{"formula": "missing O atom near the SiO2-on-4H-SiC interface on the polar faces (model 3)", "case": "1.9 Å into the amorphous SiO2 from interface 1, the Si face, (0001), of 4H-SiC against SiO2, total charge 0, reaction: Si-Si + H2 → Si-H + H-Si", "xc": "HSE", "remark": "one path at one site in one model; the reactants have a lower arrangement; not checked against measurements", "relative energy of the initial state (zero: separated neutral site and H2 gas molecule) [eV]": 0.13}
{"formula": "amorphous In-Ga-Zn oxide (In:Ga:Zn = 1:3:2)", "case": "O atom (bonded to 1 In, 2 Ga and 1 Zn; 3.71 Å from the defect) at interstitial H (charge +1; as a hydroxyl; nearest metals Ga at 2.4 Å, Ga at 2.5 Å, Ga at 2.5 Å, Zn at 2.6 Å and In at 3.1 Å)", "xc": "r²SCAN", "remark": "not checked against measurements; a learned potential made the glass; without the cell's charged background, about 0.2 eV higher per unit of positive charge; with the core hole its sign may differ", "initial-state O 1s core-level binding energy shift relative to the O average in the defect-free film [eV]": 0.23, "O 1s binding energy shift in the initial-state approximation, relative to the same atom without the defect [eV]": 0.37}
{"formula": "GeSe2 in the amorphous state", "case": "one Kr atom, at rest in the lowest-energy site of one cell, centered 3.34 Å from the nearest atom of the pristine glass, shortest contact Kr–Se 3.67 Å", "xc": "r²SCAN+rVV10", "remark": "a learned potential made the glass", "highest harmonic vibrational wavenumber of the guest in the rigid glass [cm-1]": 70, "2nd highest harmonic frequency from the guest-only partial Hessian [cm-1]": 40, "rigid-host harmonic frequency ω of guest mode 3 (in descending order of frequency) [cm-1]": 40}
{"formula": "(001)-(2×1) surface of Ge, clean away from the reaction site", "case": "reaction CH3* + H* → CH4(g) (recombinative desorption) at neighbouring atoms of two dimers in one row (Ge-CH3 and Ge-H), lateral cell area of 2.56 nm²", "xc": "RPBE//r²SCAN+rVV10", "remark": "r2SCAN+rVV10 missed its lab check on barriers", "barrier height [eV]": 2.57, "E_a,rev (from adsorbed products) [eV]": 2.27}
{"formula": "Zr diffusion in bulk hcp Ru", "xc": "r²SCAN", "remark": "this method missed its lab check", "activation energy of diffusion, E_a, with any defect formation energy included [eV]": 4.75}
{"formula": "iridium (100) surface, bare before adsorption, with 3.4 × 10¹⁴ Cl atoms/cm² adsorbed", "case": "removal of one surface atom as Ir(g), A = 1.18 nm² per surface cell", "xc": "RPBE//r²SCAN+rVV10", "remark": "not checked against measurements; an upper bound", "lowest-energy removal cost among the sites examined, any ligands taken off the surface [eV]": 6.54}
{"formula": "(110)-oriented InP with a clean surface", "case": "etch step SOCl2(g) → 2 Cl (each on 1 In) + SO (on 1 In and 1 P) (SOCl2 breaking its S-Cl bond), A = 1.47 nm² per surface cell", "xc": "r²SCAN+rVV10", "difference in zero-point energy between the transition state and the adsorbed state (TS minus adsorbed) [eV]": -0.02, "ΔZPE‡ (separated reactants → TS) [eV]": -0.01, "zero-point energy contribution to the adsorption energy prior to reaction [eV]": 0.01, "zero-point vibrational energy correction to the reaction energy, separated reactants to product [eV]": -0.02}
{"formula": "corundum (Al2O3)", "case": "calcium-hafnium pair (Ca(Al)–Hf(Al)), charge +2, spin 1, about C1 symmetry, nucleus: O with 4 Al at 1.88 to 2.16 Å and 1 O at 2.13 Å, 7.15 Å from the atom with the most spin", "xc": "r²SCAN on HSE06 geometries", "remark": "in a test radical the isotropic part was over 25% off the all-electron value", "¹⁷O isotropic hyperfine coupling constant [MHz]": -38.4, "anisotropic part b of the ¹⁷O hyperfine interaction (A∥ = a_iso + 2b) [MHz]": -36.0}